## In4PAs3 (Amm2)
HSE06 hybrid DFT results
theoretical energy gap: 0.4 eV

## ScVO3 (P63/mmc)
r2SCAN+rVV10 results
magnetization M: 0.4 Bohr magnetons per atom

## NbSnPtTe6 (R3), +2% biaxial strain in the (0001) plane
v2-sregTM results
theoretical energy gap: 0.0 eV

## Ga3AlSe3S (P3m1), +1.5% biaxial strain in the (0001) plane, other dimensions held
HSE06+D3 results
theoretical energy gap: 1.9 eV

## Mo2WCo3AlGe2 (Pm)
r2SCAN+rVV10 results
D(E) averaged from about 0.2 eV below to about 0.2 eV above EF: 0.856 states/eV per atom

## MnPd5 (Cmmm)
SOGGA results
magnetization M: 0.8 Bohr magnetons per atom

## ScCuSe2 (P3m1)
TASK results
directional harmonic mean hole mass ⟨1/mh*⟩⁻¹: 0.416 m_0

## KGeO (I4/mmm)
r2SCAN meta-GGA results
mean atomic volume: 23 Å³ per atom